Simulation summary

rVV10 gives MoO2I2 (space group C2/c, monoclinic) (remark: without LO-TO splitting) a top optical phonon of 767 cm⁻¹.
HLE17 predicts that Na2CdZnF6 (space group Fm-3m) (remark: doubtful) has a hole mass (harmonic mean over directions) of 1.186 m_e.